Computed values

formula & space group & theory & electronic part of the relative permittivity at the r²SCAN level & lab value \\
\hline
Tl6WO12 & R-3 & r2SCAN & 6.99 & - \\
1T-ZrS$_{2}$ & - & r2SCAN & 8.09 & electronic permittivity = 9.23 (in the basal plane, infrared reflectivity) \\
SrZrN2 & R-3m & r2SCAN & 9.07 & - \\
In$_{4}$(P$_{2}$S$_{6}$)$_{3}$ & P2$_{1}$/c & r2SCAN & 5.83 & - \\
K$_{2}$TiSi$_{3}$O$_{9}$ & R3 & r2SCAN & 2.81 & - \\
stannite Cu2ZnGeS4 & - & r2SCAN & 8.09 & Cu2ZnGeS4 (phase not stated): electronic permittivity = 6.3 (Sellmeier extrapolation to infinite wavelength, spectroscopic ellipsometry) \\
ZnIn2SnO6 & R3 & r2SCAN & 4.36 & - \\
Ga4SnSb2Te & I-42m & r2SCAN & 16.15 & - \\